Simulation summary

r2SCAN+rVV10 predicts that Zr2Be17 in R-3m, no. 166 has a net magnetic moment of 0.00 μB/atom.

r2SCAN meta-GGA predicts that LiCa3YO5 in C2, no. 5 has a net magnetic moment of 0.00 μB/atom.

r2SCAN+U predicts that spinel MnFe2O4 in Fd-3m, no. 227 has a net magnetic moment of 0.71 μB/atom. As measured, it has a saturation moment per atom of 0.714 μB (extrapolated to 0 K).

r2SCAN meta-GGA gives Cu6Zn7Al4Se16 in P1, no. 1 a net magnetic moment of 0.00 μB/atom.

r2SCAN meta-GGA predicts that Au3Ga2 in P4132, no. 213 has a net magnetic moment of 0.00 μB/atom.

r2SCAN+rVV10 predicts that VS in Pmmn, no. 59 has a net magnetic moment of 0.00 μB/atom.

r2SCAN meta-GGA predicts that Nd3GdAl4O12 in Pm, no. 6 (remark: 4f moments left out; the magnetic order is undecided) has a net magnetic moment of 0.35 μB/atom.

HSE06 hybrid DFT predicts that CsCdScSeS2 in Cmc21 has a net magnetic moment of 0.00 μB/atom.

r2SCAN meta-GGA gives TlAc3O6 in R-3, no. 148 a net magnetic moment of 0.00 μB/atom.

r2SCAN meta-GGA gives Cu5Mo4O12 in C2/m, no. 12 (remark: the magnetic order is undecided) a net magnetic moment of 0.14 μB/atom.

r2SCAN+rVV10 predicts that CaNb2Se4 in Pbcm, no. 57 has a net magnetic moment of 0.00 μB/atom.

r2SCAN meta-GGA gives Ba2Mg2As2Se in R-3m a net magnetic moment of 0.00 μB/atom.

r2SCAN meta-GGA predicts that RhIrB2 in P-6m2 has a net magnetic moment of 0.00 μB/atom.

r2SCAN meta-GGA gives HfTi2TaNbC5 in Imm2 a net magnetic moment of 0.00 μB/atom.

r2SCAN meta-GGA predicts that MoTc2Be in Fm-3m has a net magnetic moment of 0.00 μB/atom.

r2SCAN meta-GGA predicts that Sr23O22(O2)2 in P4mm, no. 99 (remark: the magnetic order is undecided) has a net magnetic moment of 0.04 μB/atom.